We ran r2SCAN+rVV10 on K2ZrS4 in Pbca and found that its electron density of states mass is 9.9 m_e, its effective density of conduction states at 300 K is 7.9e+20 per cm³, its distance to the next conduction band is 0.00 eV, its hole mass is 2.0 m_e, its hole density of states mass is 4.0 m_e and its effective density of valence states at 300 K is 2e+20 per cm³. When RbCeHgSe3 in Cmcm is calculated with r2SCAN+rVV10, the electron density of states mass is 0.28 m_e, the effective density of conduction states at 300 K is 3.8e+18 per cm³, the distance to the next conduction band of its spin is 0.58 eV, the hole density of states mass is 23 m_e, the effective density of valence states at 300 K is 2.7e+21 per cm³ and the distance to the next valence band of its spin is 1.28 eV.